1. free-standing (011) slab of polar orthorhombic (Pca21) HfO₂ with 8 cation layers, polar axis c, with 3 × (O added as a peroxide) on each face per 37 Å² cell: r²SCAN+rVV10 (remark: not checked against measurements; includes the effect of the field from its faces' net charge; rough, as the bare film leaves this phase) ΔE per O added as peroxide (from bare film + O₂, ΔE < 0 favourable) 0.653 eV